{"formula": "rhombohedral SnPb₄SeTe₄", "sg": "R3m", "xc": "DFT-PBEsol", "lattice constant a [Å]": 4.486, "lattice constant c [Å]": 54.94, "density [g/cm³]": 7.997, "mean distance to the nearest neighbour [Å]": 3.150}
{"formula": "rhombohedral Co₃NiSi₄", "sg": "R3", "xc": "DFT-PBEsol", "lattice constant a [Å]": 6.215, "lattice constant c [Å]": 7.649, "density [g/cm³]": 6.771, "mean distance to the nearest neighbour [Å]": 2.306}